DFT results

| Formula | Symmetry | Case | Theory | Remark | Result |
|---|---|---|---|---|---|
| BaSiF | R-3m | - | PBEsol | - | ΔE_f -2.11 eV/atom |
| AuKS2 | Pmmm | - | PET-OMat-S (machine-learned potential) | - | wavenumber of the lowest-lying optical phonon at the Brillouin zone centre (negative if imaginary) 69.00 cm⁻¹; orientation-averaged phonon thermal conductivity at room temperature 2.150 W/mK; isotropic average of the lattice thermal conductivity tensor at room temperature in the absence of isotopic disorder 2.171 W/mK |
| barium hexafluoropalladate | Fm-3m | - | r²SCAN+SOC | doubtful | CBM effective mass 1.33 m₀ |
| CuHf3 | P4/mmm | - | HSE06 | - | Θ_D (elastic) 266.8 K |
| Zn2NiRh | P4/mmm | - | PBEsol | - | volume 12.4 A^3/atom |
| CaSb2SnO6 | R3 | +2.25% [1-100]/[0001] shear strain | HSE06 | doubtful: the k-points may have missed a band edge, or a crossing of bands | theoretical E_g 4.34 eV |
| SnSc2 | P63/mmc | - | PBEsol | - | bulk modulus K 78 GPa |
| SnHf2S3Se3 | P3m1 | -3% isotropic strain within the (0001) plane | r²SCAN+D3(BJ) | doubtful: the gap is so narrow that the bands may be crossed or inverted | theoretical E_g 0.13 eV |